| Crystal | Symmetry | Case | Theory | Remark | Energy relative to the C2/m order [meV/atom] |
|---|---|---|---|---|---|
| Ga2MgAg2Y2 | No. 2 | ordered variant in P-1 | HSE03+SOC | doubtful: it includes the strain energy of another functional's geometry | 33.30 |
| GaBiAg2Se4 | No. 1 | ordered variant in Cm | PET-MAD-S 1.6 (machine-learned potential) | - | 12.34 |
| K3Ag2AuAs2 | P1 | - | HSE06 | - | 1.879 |
| Cd5S2Se2Te | No. 1 | ordered, space group Cm, 58% unlike pairs | HSEsol | doubtful: it includes the strain energy of another functional's geometry | 0.209 |
| AlTa2HfC4 | No. 1 | ordered, space group P1, 58% unlike pairs | rMS-RPBEl | doubtful: it includes the strain energy of another functional's geometry | 4.597 |
| PbSnTe2 | P-1 | P-1 order | HSE06 | doubtful: it includes the strain energy of another functional's geometry | 0.822 |
| SnGeSe2 | No. 12 | - | optB88-vdW | doubtful: it includes the strain energy of another functional's geometry | -4.655 |
| TiHfSe4 | No. 5 | - | rVV10 | - | -0.663 |
| PdCo2Se4 | No. 1 | ordered variant in Cm | HSEsol | doubtful: it includes the strain energy of another functional's geometry | 67.55 |
| SnGe3P4 | R-3m | - | HSE12s | doubtful: it includes the strain energy of another functional's geometry | 6.552 |
| NiCu2Co2 | No. 2 | ordered, space group P-1, 61% unlike pairs | HSE06 | doubtful: it includes the strain energy of another functional's geometry | -4.817 |
| PbMgSe2 | Cm | - | WC | doubtful: it includes the strain energy of another functional's geometry | -10.44 |
| SnLi2I4 | No. 1 | ordered, space group P1, 62% unlike pairs | r²SCAN | doubtful: it includes the strain energy of another functional's geometry | -2.780 |
| Y2BaSe3 | No. 164 | ordered, space group P3m1, 33% unlike pairs | LDA | doubtful: it includes the strain energy of another functional's geometry | 0.077 |
| Ba2OHI | No. 1 | - | MACE-MPA-0 (machine-learned potential) | - | 43.82 |
| MgY2Zn2Cd2 | P-1 | P-1 order with 43% unlike pairs | HSE06 | doubtful: it includes the strain energy of another functional's geometry | 17.08 |
| Al5CoRh2W2 | No. 2 | ordered variant in P-1 | r2SCAN+rVV10 | doubtful: it includes the strain energy of another functional's geometry | 0.510 |
| Hf2ZrSnS8 | P1 | Cm order | HSE06+D3(BJ) | doubtful: it includes the strain energy of another functional's geometry | 2.532 |
| Ga2InSc2N5 | No. 2 | ordered, space group P-1, 56% unlike pairs | GAM | doubtful: it includes the strain energy of another functional's geometry | -1.311 |
| CdClI | No. 8 | ordered, space group Cm, 50% unlike pairs | HSE06+D3 | - | 32.13 |
| ZrICl | No. 1 | ordered variant in Cm | SOGGA11-X | doubtful: it includes the strain energy of another functional's geometry | 45.88 |
| SnTa2S6 | No. 2 | - | HSE06+D3(BJ) | doubtful: it includes the strain energy of another functional's geometry | 23.11 |
| Ag2Sb2MnSe6 | C2 | C2 order with 67% unlike pairs | HSE06 | doubtful: it includes the strain energy of another functional's geometry | 7.819 |
| NbGaO4 | No. 1 | ordered, space group P1, 62% unlike pairs | HSE06 | doubtful: it includes the strain energy of another functional's geometry | 72.48 |